crystal, symmetry, case, theory, remark, result, measured
Nb5Al, C2/m, "Ga substituting for Al, 1 in 4", r²SCAN+D3(BJ)+SOC, -, energy of substitution -0.2 eV, -
ErH3O3, P63/m, -, optPBE-vdW, not the ground state; doubtful: it includes the strain energy of another functional's geometry, enthalpy of formation -1.9 eV/atom, formation enthalpy -326.8 kcal/mol (298 K)